Computed values

With r2SCAN, we obtain for Y$_{5}$Ru$_{4}$Zn [P4/mmm, #123] an unscreened Drude ħω_p of 5.54 eV, a minimum unscreened plasma energy over polarizations of 5.20 eV, a position of the lowest plasmon resonance of 11.77 eV, a negative of the ratio of the real to the imaginary part of the permittivity at 633 nm of 0.12, an opaque-surface solar absorptance α$_{sol}$ of 42 % and a visible light transmittance of a 10 nm film of 35 %.
With r2SCAN+rVV10, we obtain for PaSeCl$_{2}$ [P2$_{1}$/m, #11] a total magnetic moment per atom of 0.0 μ_B/atom.